HSE06 predicts that the Mg_{Al}-H_{i} complex in aluminum nitride (net magnetization 1 μB (q = -1), 0 μB (q = -2)) (remark: one charge is never the lowest (negative U); the pair isn't bound at some charges) has a mass-weighted atomic displacement between the relaxed -1 and -2 charge states of 1.49 amu^½ Å and a largest shift in atomic position between the relaxed -1 and -2 charge states of 0.30 Å.